Computed values

| Crystal | Symmetry | System | Theory | Remark | Result | experiment |
|---|---|---|---|---|---|---|
| BePbP2 | #160 | - | DFT-PBEsol | - | unit-cell parameter a 3.867 Å; cell parameter along the c axis 19.21 Å; mass density 5.569 g cm⁻³; average distance from each atom to its closest neighbor 2.299 Å; average nearest-neighbor distance for phosphorus atoms 2.220 Å | - |
| cubic KZnF3 | - | Ga_Zn defect, 12.5% Ga-doped | DFT-PBEsol | doubtful | net spin magnetic moment per cell 0.407 μ_B; largest local magnetic moment (spin contribution) 0.107 μ_B | - |
| GaInO3 | R3c | Pb substituting for In, 12.5% Pb | DFT-PBE | - | largest local magnetic moment (spin contribution) 0.139 μ_B | - |
| NbWSe4 | #187 | - | rev-vdW-DF2 | - | DOS within ~0.4 eV of E_F 0.409 states/eV per atom | - |
| Zn6S2Se3Te | #156 | Sb_Se defect (site 1 of 3), 1 in every 9 substituted | DFT-r2SCAN | - | unit-cell parameter a 3.996 Å; cell parameter along the c axis 19.83 Å; average distance from the dopant site to its 4 nearest neighbors 2.553 Å; atomic volume change ΔΩ/Ω_0 1.203 % | - |
| NiIr | #123 | (110) slab, 15.1 Å thick | DFT-PBE | - | DOS within ~0.2 eV of E_F 1.490 states/eV per atom | - |
| GeSi2N4 | #11 | (010) slab, 5.9 Å thick | PET-MAD-S 1.6+D3(BJ) (machine-learned potential) | - | surface energy 2.9 J m⁻² | - |
| Li3Sb | #194 | (11-20) slab, 4.6 Å thick | DFT (LDA) | - | valence band maximum below the vacuum level 3.6 eV | Li3Sb (α, Na3As type, P63/mmc): ionisation energy = 3.9 eV (photoemissive threshold) |